Calculated properties

## a-InGaZnO$_{4}$ (low density, 4.75 g/cc), O atom (neighbours Ga at 1.82 Å (which has 4 O), Zn at 1.95 Å (4 O), In at 2.08 Å (5 O); 3.28 Å from the defect) at an O vacancy (charge +1; the missing O was bonded to 2 In, 1 Ga and 1 Zn; nearest metals Ga at 2.1 Å, In at 2.1 Å, Zn at 2.6 Å, In at 2.6 Å and Zn at 3.5 Å)
HSE06 on r2SCAN geometries results
remark: a learned potential made the glass; this form is never the stable one in HSE06
s-orbital spin population in the atom's PAW sphere: 0.007 electrons
atomic p spin population (PAW sphere): 0.035 electrons